| Formula | Symmetry | Functional | Result |
|---|---|---|---|
| CrIn2LiCl6 | No. 225 | HSE06 | max. abs. magnetic moment per Cr atom (within atomic spheres) 2.75 Bohr magnetons |
| In4RhNiSc2 | No. 38 | r²SCAN | ρλ product along the least favorable axis 19.1 ×10⁻¹⁶ Ω m² |